Calculated properties

DFT (PBE) predicts that the (001) surface of HfGeO4 (I41/a) (7.9 Å film) has an ionization potential of 7.51 eV.

HSE06@PBE predicts that a sheet of In3Se2S (Cm, monoclinic) (1-layer) (remark: doubtful) has an ionization potential of 6.45 eV.

PBE+D3(BJ) predicts that a sheet of HfSSe (P-3m1) (2 layers) has an ionization potential of 5.68 eV.

vdW-DF gives a sheet of ordered W0.5Mo0.5O3 (Pm, monoclinic) (1-layer) (remark: doubtful) an ionization potential of 8.14 eV.